Calculated properties

Compound; System; Method; Remark; Result
Si(100)-(2×1):H with one H bonded to each Si of every dimer; band of the umbrella of CH3 bonded to C (one mode per cell) at the reacting site after the step Si-H* + Ru(EtCp)(dmpd) → Si-Ru(EtCp)* + Hdmpd (dmpd = 2,4-dimethylpentadienyl), simulation cell of 1.2 nm²; r²SCAN+rVV10; "not checked against measurements; the product may have lower forms"; integrated IR absorption intensity per cell, polarised along the surface normal 0.5 km/mol
hydroxylated (101) face of α-cristobalite SiO2 with 4.9 OH nm⁻² present as single silanols; band of the Si-O stretch of OH bonded to Mg and Si (3 modes per cell) at the reacting site after the step Mg-O-H* + HfCl4 → Mg-O-HfCl3* + HCl (earlier: MgCp2 binds at O-H and loses Cp as CpH, then H2O replaces the grafted group's Cp with OH, releasing CpH), simulation cell of 1.6 nm²; GGA-PBEsol; "not checked against measurements; the product may have lower forms"; integrated IR absorption intensity per cell, polarised along the surface normal 190 km/mol
(0001) surface of β-Si3N4 bearing 6.0 NH2 and 6.0 NH per square nanometer; "band of the Si-N stretch of NH2 bonded to Hf and Si (the higher in wavenumber of 2 such; one mode per cell) at the reacting site after the step N-H* + N-Hf(NH2)3* → (N)2Hf(NH2)2* + NH3 (earlier: HfCl4 binds at N-H and loses Cl as HCl, then NH3 replaces the grafted group's Cl with NH2, releasing HCl (three times)), simulation cell of 1.5 nm²"; GGA-PBEsol; "not checked against measurements; the product may have lower forms; rough, from few k-points"; IR band intensity per simulation cell (sum over both field directions parallel to the surface) 93 km/mol
a-InGaZnO4 with 6.9 surface OH sites per nm²; "band of the Al-Cl stretch of Cl bonded to Al (mixed with the Zn-O stretch of O bonded to Al and two Zn; one mode per cell) at the reacting site after the step O-H* + O-AlCl2* → (O)2AlCl* + HCl (earlier: AlCl3 monomer binds at O-H and loses Cl as HCl), simulation cell of 1.2 nm²"; GGA-PBEsol; "not checked against measurements; one small patch, and a learned potential made the glass; other bonds also changed, which the equation doesn't show; the product may have lower forms; less sure, as it couples to atoms that were held; rough, from few k-points"; IR band intensity per simulation cell (sum over both field directions parallel to the surface) 28 km/mol
Ru(0001) (clean); "band of the Si-Cl stretch of Cl bonded to Si (mixed with the Ru-Si stretch of Si bonded to three Cl and Ru; one mode per cell) at the reacting site after the step SiCl4 → SiCl3* + Cl*, simulation cell of 1.0 nm²"; rev-vdW-DF2; "not checked against measurements; the product may have lower forms"; integrated IR absorption intensity per cell, polarised along the surface normal 66 km/mol
bare Al(111); "band of the Al-Cl stretch of Cl bonded to Al and Mo (the higher in wavenumber of 2 such; 2 modes per cell) at the reacting site after the step MoCl4* → MoCl3* + Cl* (earlier: MoCl5 dissociates at its bond to Cl), 1.1 nm² cell"; rev-vdW-DF2; "not checked against measurements; the product may have lower forms"; integrated IR absorption intensity per cell, polarised along the surface normal 20 km/mol